First-principles data

- ordered In0.5Al1.5NP [Pm]: PET-OMat-S (machine-learned potential) G_VRH 55.98 GPa, Young's modulus E in the Hill approximation 143.2 GPa, ν_VRH 0.279, Vickers hardness (empirical model) 8.453 GPa, polycrystalline longitudinal sound velocity 7.069 km s⁻¹, v_t (polycrystal) 3.917 km s⁻¹